Simulation summary

oxygen at the Σ5 [001](210) symmetrical tilt grain boundary in fcc copper, with 1.17 solute atoms per square nanometre by RPBE (remark: the same calculation in r2SCAN missed its lab check) → min. E<sub>seg</sub>, E(most stable segregation site) − E(most stable site in bulk Cu) -0.99 eV
Al diffusion along the coincidence interface of Cu(111) with N-terminated WC-type TaN(0001), periodic interface cell with 4:3 surface cells, 30° between the lattices, TaN strain -0.6% × -0.6% by r²SCAN (remark: this method missed its lab check; an idealized interface) → energy change on segregation from the lowest-energy site in bulk Cu (negative if energetically favourable) -0.68 eV